{"compound": "Al1 Au1 Se1 Te1", "space_group": "I212121", "method": "PBEsol+D3", "formation energy per atom [eV per atom]": -0.30}
{"compound": "CuAu-ordered InGaP2", "space_group": "P-4m2", "method": "OFR2", "formation energy per atom [eV per atom]": -0.36}